We ran HSE06 hybrid DFT on V_O + S near the interface of a-SiO2 on a-InGaZnO4 (model 2) (6.6 Å into the amorphous InGaZnO4 from interface 1) (remark: one site in one model; a nearby site is lower; a lower state of another sort isn't counted; a lower structure may be missing; not checked against measurements) and found that its passivation reaction energy (negative if exothermic) exchanging atoms with orthorhombic S8 (Fermi level at mid-gap of amorphous InGaZnO4) is -0.90 eV and its passivation reaction energy (negative if exothermic) from H2S, releasing H2, Fermi level at mid-gap of amorphous InGaZnO4 is -0.47 eV.
We ran HISS on an O vacancy with added S near the interface of SiO2 on Si3N4 (0.2 Å into the amorphous Si3N4 from interface 1) (remark: one site in one model; not checked against measurements) and found that its passivation reaction energy (negative if exothermic) exchanging atoms with orthorhombic S8 (Fermi level at mid-gap of amorphous Si3N4) is -1.48 eV and its passivation reaction energy (negative if exothermic) from H2S, releasing H2, Fermi level at mid-gap of amorphous Si3N4 is -0.98 eV.
When V_O + S near the interface of a-HfO2 on a-In2O3 (0.6 Å into the amorphous In2O3 from interface 1) is calculated with HSE06 hybrid DFT (remark: one site in one model; a lower structure may be missing; the passivant doesn't stay bonded at the defect; not checked against measurements), the passivation reaction energy (negative if exothermic) exchanging atoms with orthorhombic S8 (Fermi level at mid-gap of amorphous In2O3) is -0.92 eV and the passivation reaction energy (negative if exothermic) from H2S, releasing H2, Fermi level at mid-gap of amorphous In2O3 is -0.49 eV.
We ran r2SCAN meta-GGA on V_O + S near the interface of a-Al2O3 on a-InGaZnO4 (2.4 Å into the amorphous InGaZnO4 from interface 1) (remark: one site in one model; a nearby site is lower; a lower state of another sort isn't counted; a lower structure may be missing; includes a wider rearrangement of the stack; not checked against measurements) and found that its passivation reaction energy (negative if exothermic) exchanging atoms with orthorhombic S8 (Fermi level at mid-gap of amorphous InGaZnO4) is -0.27 eV and its passivation reaction energy (negative if exothermic) from H2S, releasing H2, Fermi level at mid-gap of amorphous InGaZnO4 is 0.02 eV.